CoLa4Zn in F-43m by r2SCAN meta-GGA -> mean Bader charge (La) 0.67 e, mean Bader charge (Co) -1.60 e, mean Bader charge (Zn) -1.04 e